When Pm-3m CsCl(110) on Pnma GeS(001) is calculated with r2SCAN+rVV10 with HSE06 band edges, the valence-band edge of CsCl above that of GeS is -2.17 eV and the conduction-band edge of CsCl above that of GeS is 2.73 eV.
When the TlBr (100) (Pm-3m)/La<sub>4</sub>Ti<sub>3</sub>O<sub>12</sub> (10-14) (R-3) heterointerface is calculated with r2SCAN+rVV10 with HSE06 band edges, the valence-band edge of TlBr above that of La<sub>4</sub>Ti<sub>3</sub>O<sub>12</sub> is 0.924 eV and the conduction-band edge of TlBr above that of La<sub>4</sub>Ti<sub>3</sub>O<sub>12</sub> is -1.72 eV.